DFT results

a-TiO2 slab with 4.1 surface OH per nm², reaction Si(nPr)(OMe)3 → Si(nPr)(OMe)2* + OMe* (Si(nPr)(OMe)3 = trimethoxy(propyl)silane), in-plane cell area 1.46 nm²; r²SCAN+rVV10 (remark: one patch of a glass that a learned potential made); Si-O distance at the transition state (a bond that the reaction forms) 1.70 Å; O-Ti distance at the transition state (a bond that the reaction forms) 1.93 Å; Si-O distance at the transition state (a bond that the reaction breaks) 2.18 Å; lower bound on the transition state's imaginary frequency 98 cm-1
the gas-phase reaction WHCl3 → WCl2 + HCl; ωB97M-V//PBE0-D3(BJ) (remark: not checked against measurements; spin-contaminated; the products need a change of spin); activation enthalpy at 298 K (one step) 294.6 kJ/mol; Gibbs energy of activation at 298 K and 1 bar (one step) 288 kJ/mol; Gibbs energy of activation at 500 K and 1 bar (one step) 284 kJ/mol; Gibbs energy of activation at 700 K and 1 bar (one step) 280 kJ/mol
layered hexagonal (held flat) ZnO with Mg on 8.33% of the cation sites, stress-free, one quasi-random Zn44Mg4O48 cell; HSE06 on r²SCAN+rVV10 geometries (remark: this method missed its lab check); calculated band gap (counting any defect levels) 2.83 eV
gaseous diisopropyltellurium (Te(iPr)2), C atom (bonded to H, 2 C and Te; one of 2 alike), isolated molecule; PBEsol ΔSCF on r²SCAN+rVV10 geometries (remark: its lab check passed, but lacked some of these elements); core-level C 1s binding energy (from the vacuum level, calibrated to one measured line) 290.59 eV; core-level C 1s binding-energy shift (relative to C bonded to 4 H in gaseous CH4) -0.25 eV
4-atom copper nucleus on the clean distorted cubic TaN(100) surface, prior to any reaction with the substrate; RPBE (remark: the same calculation in r2SCAN+rVV10 missed its lab check; a soft, vacancy-free slab, unlike the real crystal); energy of the heaped or upright form less the flat-lying form 0.43 eV
reactant complex of the gas-phase abstraction Ru(chd)(CO)3 + NH2 → Ru(cyclo[CH2CHCHCHCHCH])(CO)3 + NH3, doublet; chd: 1,3-cyclohexadiene; ωB97X-D3(BJ); C-H distance (bond that the reaction breaks) 1.10 Å; C-H Mayer bond order (bond that the reaction breaks) 0.94; N-H distance (bond that the reaction forms) 2.57 Å; N-H Mayer bond order (bond that the reaction forms) 0.00
amorphous oxide with a metal composition of In:Ga:Zn = 2:1:1, O atom (neighbours In at 2.06 Å (which has 5 O), In at 2.13 Å (4 O), In at 2.25 Å (6 O), In at 2.38 Å (5 O); 2.56 Å from the defect) at interstitial H (charge -1; as H on metal; nearest metals In at 1.9 Å, In at 2.0 Å, Ga at 3.2 Å, Ga at 3.3 Å and In at 3.3 Å); r²SCAN ΔSCF (remark: not checked against measurements; a learned potential made the glass; usually not the lowest form at this charge; without the cell's charged background, about 0.2 eV higher per unit of positive charge); core-level O 1s binding-energy shift (relative to its element's mean in the defect-free film) -0.07 eV
a-InGaZnO4 at a low density of 5.24 g/cm³, H atom (of a hydroxyl; nearest O at 0.992 and 1.68 Å; its O has Ga at 1.85 Å (which has 4 O), In at 2.18 Å (5 O)) at interstitial H (charge -1; as a hydroxyl; nearest metals Ga at 2.5 Å, In at 2.6 Å, Zn at 2.8 Å, In at 3.0 Å and In at 3.1 Å); r²SCAN (remark: such values missed their lab check, which had only other elements; a learned potential made the glass; metals trap two of the electrons, and in HSE06 such forms are almost never as stable as charge +1); quadrupole coupling C_Q of ²H 0.211 MHz; field-gradient asymmetry η 0.10
zinc-blende Al0.75Sc0.25N co-doped with 4.17% Zn on the cation sublattice and 4.17% O on the anion sublattice, fully relaxed Al34Sc12Zn2N46O2 supercell, one special quasi-random structure; r²SCAN (remark: not checked against measurements); energy relative to the wurtzite phase 95.9 meV per formula unit
the reaction SiCl2I2* → SiClI2* + Cl* on Si-terminated PtSi(011) (axes b < a < c); optB88-vdW//rev-vdW-DF2 (remark: the same calculation in rev-vdW-DF2 missed its lab check; further bonds break past the saddle); energy of the transition state relative to the gas-phase reactant -0.38 eV
amorphous organosilicate dielectric (SiCOH) averaging 0.67 methyl groups per silicon atom (simulated as Si27C18O45H54), reaction Si-O + CH3OH → Si-OCH3 + H-O of one molecule with one Si-O bond, for the bond with the lowest-energy transition state found; PBE0-D3(BJ) on r²SCAN+rVV10 geometries (remark: barely checked against measurements; the glass is a bond-switching model; probably about 0.2 eV too low, to judge by coupled cluster on molecules); activation barrier (from the molecule's lowest state beside the bond) 1.30 eV
the reaction CH2CCHC* → CHCCHC* + H* on Ru(10-15); harmonic transition-state theory on optB88-vdW//rev-vdW-DF2 (remark: the same calculation in rev-vdW-DF2 missed its lab check on barriers); log10 of the forward rate constant in s⁻¹ (200 °C) 4.8; log10 of the forward rate constant in s⁻¹ (300 °C) 6.3; log10 of the forward rate constant in s⁻¹ (400 °C) 7.4; log10 of the backward rate constant in s⁻¹ (300 °C, per site at unit coverages) 5.5
splitting of a free MoOCl3 molecule into neutral MoCl3 and O fragments; B2GP-PLYP-D3(BJ)//ωB97X-D3(BJ) (remark: not checked against measurements); bond dissociation energy at 0 K 6.34 eV
Ge(100)-p(2×2) (clean, buckled dimers), O atom (bonded to C, and to Ge of the surface; accepting an H bond from O) of intact adsorbed acetylacetone (enol), coverage 0.78 × 10¹⁴ cm⁻²; PBEsol ΔSCF on r²SCAN+rVV10 geometries (remark: not checked against measurements); core-level O 1s binding-energy shift (relative to O bonded to C in gaseous Hacac) -1.24 eV
β-silicon nitride, P substitutional on Si neighboring a C substitutional on Si, charge 0, spin 1/2, about C1 symmetry, nucleus: C with 3 N at 1.44 to 1.46 Å, part of the defect and with the most spin; r²SCAN on HSE06 geometries; net spin on the atom (in its Voronoi cell) 0.661 electrons
O vacancy in the vicinity of the a-Al2O3/a-ZrO2 interface, d = 4.2 Å from interface 2 into a-Al2O3, local coordination 3 × Al; HSE (remark: one site in one model; includes a wider rearrangement of the stack; a lower structure may be missing; this method missed its lab check; includes rebonding); mass-weighted displacement ΔQ between the charge states (+2/0) 18.9 amu^½ Å
amorphous Ta2O5, reaction Ta-O + H2 → Ta-H + H-O of one molecule with one Ta-O bond, at one 1.95 Å bond picked as typical, with the attacked Ta bonded to 6 O, and the leaving O to 2 Ta at an angle of 145° to the bond; r²SCAN on r²SCAN+rVV10 geometries (remark: not checked against measurements; a learned potential made the glass; the search is unsure in glasses with a metal); energy of the molecule beside the bond before it reacts (relative to the free gas and the empty glass) 0.91 eV
neutral O atom interacting with a second neutral O atom in vacuum, lowest state found, head-on (180° c.m. scattering), c.m. energies; scalar-relativistic MP2 (remark: not checked against measurements); distance of closest approach (at 1 eV) 0.924 Å; distance of closest approach (at 3 eV) 0.896 Å; distance of closest approach (at 10 eV) 0.828 Å; distance of closest approach (at 1000 eV) 0.2492 Å; distance of closest approach (at 3000 eV) 0.1376 Å
H atom transfer from adsorbed SiHCl3 to the Si-terminated CoSi2(111) surface, leaving SiCl3*; optB88-vdW//rev-vdW-DF2 (remark: the same calculation in rev-vdW-DF2 missed its lab check); activation barrier from the adsorbed reactant 0.70 eV; energy of the transition state relative to the gas-phase reactant 0.20 eV
bixbyite In2O3 (Ia-3), Pt on In's site, charge +1, on the In site with 6 O at 2.18 Å, atom: In with 6 O at 2.12 to 2.22 Å, 3.8 Å from the defect; PBEsol ΔSCF on r²SCAN geometries (remark: such values missed their lab check, which had only other elements); core-level In 3d binding-energy shift (relative to the same site in the perfect crystal) 0.34 eV; core-level In 3d binding-energy shift (relative to the mean over In's sites in the perfect crystal) 0.35 eV
bare Pnma-NiSi(010) (shortest cell edge along b), reacted Ni(CO)4 (split into C3NiO3 (on Ni and Si) and CO (on Ni)), coverage 0.89 × 10¹⁴ cm⁻²; r²SCAN on r²SCAN+rVV10 geometries (remark: the thin slab distorts; the surface is metastable, as it has a lower form; other products may be lower); work function with the adsorbate 5.01 eV
clean Si(001)-2×1, band of the wag of AsH2 bonded to Si (one mode per cell) at the reacting site after the step AsH3(g) → AsH2* + H* (at the two atoms of one dimer (bare Si and bare Ge)), 2.4 nm² cell; GGA-PBEsol (remark: the product may have lower forms); harmonic wavenumber 566 cm-1
aqueous species SbF2(OH)2⁻, sawhorse geometry, spin singlet; B3LYP-D4/C-PCM with no outer waters; bond length from Sb to F 2.124 Å; bond length from Sb to hydroxide 2.033 Å
the reaction Al(EtCp)(CH3)2* → Al(EtCp)(CH3)* + CH3* on Al/Ni-terminated NiAl(110); rev-vdW-DF2 (remark: this method missed its lab check); activation barrier from the adsorbed reactant 0.17 eV; energy of the transition state relative to the gas-phase reactant -1.07 eV
an adatom of Au on free-standing monolayer SnSe (puckered); rev-vdW-DF2 (remark: one charge is never the lowest in HSE06 (negative U); such values missed their lab check); transition level above valence band (+1/0) 0.81 eV; transition level below conduction band (+1/0) 0.20 eV; transition level relative to the vacuum level (+1/0) -3.72 eV; transition level above valence band (0/-1) 0.24 eV; transition level below conduction band (0/-1) 0.78 eV; transition level relative to the vacuum level (0/-1) -4.30 eV
Gd-doped tetragonal (P42/nmc) Hf0.5Zr0.5O2 with Gd on 6.25% of cation sites and compensating vacancies on 1.56% of O sites, epitaxially strained to the (001) plane of the polar phase at -2% biaxial strain, in its own lowest-energy orientation, single Hf15Zr15Gd2O63 SQS; HSE06 on r²SCAN+rVV10 geometries (remark: not checked against measurements; 4f levels left out); highest filled level relative to the polar Pca21 film's (aligned at the anions) -0.05 eV; lowest empty level relative to the polar Pca21 film's (aligned at the anions) 0.74 eV
HZO (P-1, #2), Y substitutional on Hf, atomically ordered alloy; r²SCAN; unpaired electrons (charge +1) 0.0; unpaired electrons (charge 0) 1; unpaired electrons (charge -1) 0.0
the Σ3 (110)/(114)[1-10] asymmetric tilt grain boundary in rock-salt HfN; r²SCAN (remark: not checked against measurements); work of cleaving the perfect crystal on the boundary's planes 4.82 J/m²
F-terminated m-HfO2(-111) (18.3 F nm⁻²), ligand transfer F* + AlCl(CH3)2 → CH3* + AlFCl(CH3), which hands CH3 to a top Hf atom (originally bonded to 5 F and 3 O; already with 2 CH3 in place of as many F), 1.31 nm² slab cell; r²SCAN+rVV10 (remark: the starting surface has a lower form; the surface is metastable, as it has a lower form); C-Hf distance at the transition state (a bond that the reaction forms) 2.26 Å; Al-F distance at the transition state (a bond that the reaction forms) 1.76 Å; Al-C distance at the transition state (a bond that the reaction breaks) 2.42 Å; lower bound on the transition state's imaginary frequency 44 cm-1
Sb_1 on clean GaN(10-10), prior to any reaction with the substrate; r²SCAN+rVV10 (remark: this method missed its lab check); binding energy against the free atom (positive if bound) 2.36 eV
the gas-phase dissociation PtOF⁺ → PtO + F⁺; ωB97M-V//ωB97X-D3(BJ) (remark: not checked against measurements; unsure, as CCSD(T) disagrees); dissociation energy at 0 K 10.46 eV
LiPd (P-6m2, #187), r2SCAN-relaxed structure; r²SCAN+SOC + Boltzmann transport with a constant mean free path (remark: not checked against measurements); transverse orbital magnetoresistance Δρ/ρ (averaged over three axes, with field times mean free path at 100 T nm) 0.32 %; transverse orbital magnetoresistance Δρ/ρ (averaged over three axes, with field times mean free path at 1000 T nm) 10 %; longitudinal orbital magnetoresistance Δρ/ρ (averaged over three axes, with field times mean free path at 100 T nm) 0.008 %; longitudinal orbital magnetoresistance Δρ/ρ (averaged over three axes, with field times mean free path at 1000 T nm) 0.25 %